Computed values

PBE gives zinc-blende ZnS (remark: doubtful: it includes the strain energy of another functional's geometry) an energy per atom referenced to form 1 in space group P63mc of -1.02 meV/atom. GFN1-xTB (tight binding) gives 6H-SiC (initial structure: P63mc, variant 2) an energy per atom referenced to form 1 in space group P63mc of 3.52 meV/atom.